DFT results

When a surface O atom (bonded to H and 2 Hf; 1.3 Å below the surface's top heavy atom; one of 5 alike) of amorphous HfO2 with 6.7 OH per nm² is calculated with r2SCAN+rVV10 (remark: one small patch, and a learned potential made the glass), the d_O-H is 0.96 Å, the min. O-Hf bond distance is 2.10 Å and the largest bond length d(O–Hf) is 2.20 Å. We ran r2SCAN+rVV10 on a surface O atom (bonded to H and Si, and to W of the adsorbate; donating an H bond to O; level with the adsorbate-free surface's top heavy atom) beside intact adsorbed WOF4 on hydroxylated α-cristobalite SiO$_2$(101) (single silanols, 4.9 OH/nm²) (at a coverage of 0.61/nm²) and found that its d_O-H is 0.98 Å, its d_O-Si is 1.66 Å, its surface–adsorbate O–W bond length is 2.34 Å and its H···O distance of the donated hydrogen bond is 2.16 Å. We ran r2SCAN+rVV10 on a surface O atom (bonded to H and 2 Al, and to Hf of the adsorbate; donating 2 H bonds to O; 0.2 Å above the adsorbate-free surface's top heavy atom) beside intact adsorbed Hf(OiPr)4 on hydroxylated α-Al2O3(0001), with 15.3 bridging OH per nm² (coverage 0.73 per nm²) and found that its d_O-H is 0.98 Å, its min. O-Al bond distance is 1.90 Å, its largest bond length d(O–Al) is 2.19 Å, its surface–adsorbate O–Hf bond length is 2.29 Å and its shortest H···acceptor distance for H-bonds donated to O is 1.98 Å.